Computed values

CaCdMo2O8 in I-4 by PBEsol (remark: without LO-TO splitting) => highest Γ-point phonon frequency 864 cm^-1
Pb5HgS3Te3 in P3m1 by SevenNet-l3i5 (machine-learned potential) (remark: without LO-TO splitting) => highest Γ-point phonon frequency 209 cm^-1
Sn2Mg2SeTe3 in R-3m by PET-OMAD-S (machine-learned potential) (remark: without LO-TO splitting) => highest Γ-point phonon frequency 254 cm^-1
YSc2AlN4 in Cm by PBEsol (remark: without LO-TO splitting) => highest Γ-point phonon frequency 643 cm^-1
PbMgSe2 in Pmmn by r2SCAN+rVV10 (remark: without LO-TO splitting) => highest Γ-point phonon frequency 337 cm^-1
SrMg4Ge3 in P4/mmm by PBEsol (remark: without LO-TO splitting) => highest Γ-point phonon frequency 289 cm^-1
CGeSi3 in C2/m by MACE-MPA-0 (machine-learned potential) (remark: without LO-TO splitting) => highest Γ-point phonon frequency 740 cm^-1
Pt3Ag5 in P4/mmm by PBEsol (remark: without LO-TO splitting) => highest Γ-point phonon frequency 185 cm^-1
Sn5Si3 in P-4m2 by MACE-MPA-0 (machine-learned potential) (remark: without LO-TO splitting) => highest Γ-point phonon frequency 335 cm^-1
SnMo3S2Se6 in P-6m2 by GFN1-xTB (tight binding) (remark: doubtful: it relaxed to a cell whose proportions differ from the given one's by over 8%; without LO-TO splitting) => highest Γ-point phonon frequency 330 cm^-1
RuAuP in F-43m by PBEsol (remark: without LO-TO splitting) => highest Γ-point phonon frequency 286 cm^-1
Hg5ZnSe5Te in Pmm2 by SevenNet-l3i5 (machine-learned potential) (remark: without LO-TO splitting) => highest Γ-point phonon frequency 175 cm^-1